DFT results

α-quartz silica (space group P3221, trigonal), defect pair of a Sn-on-Si substitution and an As-on-Si substitution (Sn_Si–As_Si), net charge +1 e | r²SCAN | O Bader charge (one atom, 0.8 Å from the defect center): -1.17 e | O Bader charge (one atom, 2.3 Å from the defect center): -1.33 e | O Bader charge (one atom, 2.4 Å from the defect center): -1.41 e | q_Bader(O) for one atom 2.8 Å from the defect center (lower of 2 distinct values at this distance): -1.40 e | Bader charge of one O atom 2.8 Å from the defect center (higher value of the 2 types at that distance): -1.33 e | O Bader charge (one atom, 3.0 Å from the defect center): -1.33 e
rutile tin dioxide (space group P42/mnm, tetragonal), Pt-on-Sn substitution (Pt_Sn), charge 0, atom: O with 1 Pt at 2.03 Å and 2 Sn at 2.07 Å, 2.0 Å from the defect | r²SCAN | ground-state Bader charge of O: -1.13 e | shift in the QTAIM atomic charge of O from its value in the defect-free crystal: 0.16 e
monoclinic IGZO (InGaZnO4) (space group P2/m, monoclinic), defect pair of an O self-interstitial and a Si-on-Ga substitution (O_i–Si_Ga), Ga and Zn ordered in rows, charge -1, on the O site with 2 Ga at 1.89 to 1.90 Å and 2 Zn at 1.99 to 2.34 Å, atom: O with 1 Si at 1.70 Å, 1 Ga at 1.84 Å and 1 Zn at 2.03 Å, part of the defect | r²SCAN | ground-state Bader charge of O: -1.44 e
zircon-type hafnium silicate, Ge-on-Hf substitution (Ge_Hf), charge 0, atom: O with 1 Si at 1.60 Å and 1 Hf at 2.02 Å, 2.7 Å from the defect | r²SCAN | ground-state Bader charge of O: -1.48 e | shift in the QTAIM atomic charge of O from its value in the defect-free crystal: 0.01 e